rhombohedral Rh$_2$Cu$_5$ (R$\bar{3}$m, #166); r²SCAN; total magnetic moment per atom 0.00 Bohr magnetons per atom
orthorhombic Li$_3$Ru$_2$F$_{12}$ (Cmm2, #35); r2SCAN+rVV10; total magnetic moment per atom 0.29 Bohr magnetons per atom
orthorhombic Cs$_2$Ag$_2$HfS$_4$ (C222, #21); r2SCAN+rVV10; total magnetic moment per atom 0.00 Bohr magnetons per atom
BaBe2N2 (I4/mcm); r2SCAN+rVV10; total magnetic moment per atom 0.00 Bohr magnetons per atom
tetragonal LaFe$_2$Co$_2$ (I4/mmm, #139); GGA-PBE; total magnetic moment per atom 1.47 Bohr magnetons per atom
orthorhombic HoTe$_3$ (Cmcm, #63); vdW-DF3-opt2 (remark: 4f moments left out); total magnetic moment per atom 0.00 Bohr magnetons per atom
Cu₂DySi₂ (#139); r²SCAN (remark: 4f moments left out); total magnetic moment per atom 0.00 Bohr magnetons per atom
tetragonal ReNi$_2$Ir (I$\bar{4}$m2, #119); GGA-PBE; total magnetic moment per atom 0.00 Bohr magnetons per atom
orthorhombic K$_2$Ga$_2$GeAs$_4$ (Ibam, #72); r²SCAN; total magnetic moment per atom 0.00 Bohr magnetons per atom
Ba2Sc2O5 (I4122); r²SCAN; total magnetic moment per atom 0.00 Bohr magnetons per atom
monoclinic CdMnI$_4$ (C2/m, #12); r2SCAN+rVV10; total magnetic moment per atom 0.00 Bohr magnetons per atom
rhombohedral La$_8$Mn$_3$Fe$_4$O$_{24}$ (R$\bar{3}$, #148); r2SCAN+U; total magnetic moment per atom 0.74 Bohr magnetons per atom
Rb4Cr2I7Br2 (Pm); r2SCAN+U (remark: the magnetic order is undecided); total magnetic moment per atom 0.00 Bohr magnetons per atom
orthorhombic Ba$_2$As (Pnma, #62); r2SCAN+rVV10; total magnetic moment per atom 0.32 Bohr magnetons per atom
post-spinel NaMn$_2$O$_4$; r²SCAN; total magnetic moment per atom 0.00 Bohr magnetons per atom
orthorhombic Y$_4$BiO$_4$Br (Cmme, #67); r²SCAN; total magnetic moment per atom 0.00 Bohr magnetons per atom